Simulation summary

PdTa4S8 (palladium tantalum sulfide) in P6_3/mmc | r2SCAN | magnetisation 0.059 T | spin polarisation at Fermi level -2 %
TiVMo2O6 (titanium vanadium molybdenum oxide) in R3 | r²SCAN+U | magnetisation 0.31 T
YSc3Fe intermetallic in Pm-3m | r2SCAN | magnetisation 0.023 T | spin polarisation at Fermi level 6 %
C16H14CuO6 in P2_1/c | r²SCAN+rVV10 | magnetisation 0.035 T
Mn2EuGeN in Cmcm | r2SCAN | magnetisation 0.94 T | spin polarisation at Fermi level 81 %
Rb3LiCd2F9 (rubidium lithium cadmium fluoride) in P-3m1 | r2SCAN | magnetisation 0.050 T | spin polarisation at Fermi level -99 %
iron in R-3m | r2SCAN | magnetisation 2.68 T | spin polarisation at Fermi level -71 % [lab value: Fe (Im-3m): saturation magnetisation 2.154 T (approximate)]
Co11Ni4 in P42/mnm | r2SCAN | magnetisation 1.65 T | spin polarisation at Fermi level -70 %
Mg14CoCrO16 (magnesium cobalt chromium oxide) in Pmmm | r²SCAN+U | magnetisation 0.22 T | spin polarisation at Fermi level -61 %
K4MnS4 in P42/nmc | r²SCAN+rVV10 | magnetisation 0.14 T | spin polarisation at Fermi level 100 %
La2CuCoO6 (lanthanum copper cobalt oxide) in R-3 | r²SCAN+U | magnetisation 0.20 T
PuRb2O2Cl4 in C2/m | r²SCAN+U | magnetisation 0.095 T
Na3ReBr8 (sodium rhenium bromide) in C222 | r²SCAN+rVV10 | magnetisation 0.066 T | spin polarisation at Fermi level 99 %
Ti5MnGa2 intermetallic in I4/mmm | r2SCAN | magnetisation 0.19 T | spin polarisation at Fermi level 19 %
Ca5Sn4 in Pnma | r2SCAN | magnetisation 0.010 T | spin polarisation at Fermi level -9 %
SrScB2O6 in R-3 | r2SCAN | magnetisation 0.095 T | spin polarisation at Fermi level -100 %